DFT results

## diamond cubic Si (Fd-3m), Pt on Si's site next to interstitial F, in its lowest form at each charge
HSE06 results
(+1/0) charge transition level above the VBM at +1.5% hydrostatic volume change: 0.652 eV
defect level (+1/0) above E_v with +2% biaxial strain in the (001) plane, in the energetically preferred orientation: 0.338 eV
Fermi level above E_V at which the stable charge state changes between +1 and 0, for the lowest-energy defect orientation at +1% strain under uniaxial stress along [110]: 0.598 eV